[DFT (PBE)] CoAl4 (#87) (remark: doubtful: it includes the strain energy of another functional's geometry): formation energy = -0.16 eV/atom [experiment: CoAl4 (γ): formation enthalpy -161 kJ/mol]
[SevenNet-0 (machine-learned potential)] titanium disulfide, sheet: formation energy = -1.30 eV/atom